Computed values

Within r2SCAN meta-GGA, SrCrCoPdP₃ (space group Pbcm, orthorhombic) (remark: the magnetic order is undecided) is found to have a site magnetic moment (max.) of 2.24 Bohr magnetons, a magnetic polarization J of 0.27 T, a magnitude of the spin polarisation P at the Fermi energy of 16 % and a ferromagnetic stabilization energy relative to the lowest competing magnetic order of 1 meV per magnetic atom.
CeScCdH₇ (space group Cm, monoclinic) was studied in r2SCAN+rVV10 (remark: the magnetic order is undecided), where its site magnetic moment (max.) equals 0.90 Bohr magnetons, its magnetic polarization J equals 0.00 T and its magnitude of the spin polarisation P at the Fermi energy equals 4 %.
Within r2SCAN meta-GGA, Y₂Fe₃Ru (space group R3̄m, rhombohedral) is found to have a site magnetic moment (max.) of 2.81 Bohr magnetons, a magnetic polarization J of 0.79 T, a magnitude of the spin polarisation P at the Fermi energy of 25 % and a ferromagnetic stabilization energy relative to the lowest competing magnetic order of 11 meV per magnetic atom.
Within r2SCAN meta-GGA, Mn₃Fe (space group P4/mmm, tetragonal) is found to have a site magnetic moment (max.) of 3.78 Bohr magnetons, a magnetic polarization J of 1.10 T, a magnitude of the spin polarisation P at the Fermi energy of 76 % and a ferromagnetic stabilization energy relative to the lowest competing magnetic order of -156 meV per magnetic atom.
Within r2SCAN meta-GGA, MgNiPd₂ (space group P4/mmm, tetragonal) is found to have a site magnetic moment (max.) of 0.85 Bohr magnetons, a magnetic polarization J of 0.00 T, a magnitude of the spin polarisation P at the Fermi energy of 0.00 % and a ferromagnetic stabilization energy relative to the lowest competing magnetic order of -27 meV per magnetic atom.
Ca₃LaNiTi₂N₆ (space group I4mm, tetragonal) was studied in r2SCAN meta-GGA (remark: the magnetic order is undecided), where its site magnetic moment (max.) equals 0.68 Bohr magnetons, its magnetic polarization J equals 0.06 T, its magnitude of the spin polarisation P at the Fermi energy equals 95 % and its ferromagnetic stabilization energy relative to the lowest competing magnetic order equals 0.0 meV per magnetic atom.
Ta2MoO7 (space group P21/c) was studied in r2SCAN+U+rVV10 (remark: the magnetic order is undecided), where its site magnetic moment (max.) equals 1.25 Bohr magnetons, its magnetic polarization J equals 0.20 T, its magnitude of the spin polarisation P at the Fermi energy equals 100 % and its ferromagnetic stabilization energy relative to the lowest competing magnetic order equals 0.0 meV per magnetic atom.
Y₂Nb₂O₇ pyrochlore was studied in r2SCAN meta-GGA, where its site magnetic moment (max.) equals 0.41 Bohr magnetons, its magnetic polarization J equals 0.00 T, its magnitude of the spin polarisation P at the Fermi energy equals 0.00 % and its ferromagnetic stabilization energy relative to the lowest competing magnetic order equals -111 meV per magnetic atom.
Within r2SCAN meta-GGA, Co₂TiIn (space group P4/mmm, tetragonal) is found to have a site magnetic moment (max.) of 1.30 Bohr magnetons, a magnetic polarization J of 0.00 T, a magnitude of the spin polarisation P at the Fermi energy of 0.00 % and a ferromagnetic stabilization energy relative to the lowest competing magnetic order of -25 meV per magnetic atom.
HfCo₂Bi (space group P3, trigonal) was studied in r2SCAN+rVV10 (remark: the magnetic order is undecided), where its site magnetic moment (max.) equals 1.95 Bohr magnetons, its magnetic polarization J equals 0.32 T, its magnitude of the spin polarisation P at the Fermi energy equals 61 % and its ferromagnetic stabilization energy relative to the lowest competing magnetic order equals 0.0 meV per magnetic atom.
Fe2Rh3Si (space group R-3m) was studied in r2SCAN meta-GGA, where its site magnetic moment (max.) equals 3.24 Bohr magnetons, its magnetic polarization J equals 0.00 T, its magnitude of the spin polarisation P at the Fermi energy equals 0.00 % and its ferromagnetic stabilization energy relative to the lowest competing magnetic order equals -5 meV per magnetic atom.
Within r2SCAN+U, Fe₄Ga₂O₉ (space group C2/m, monoclinic) is found to have a site magnetic moment (max.) of 3.99 Bohr magnetons, a magnetic polarization J of 0.00 T and a ferromagnetic stabilization energy relative to the lowest competing magnetic order of -135.1 meV per magnetic atom.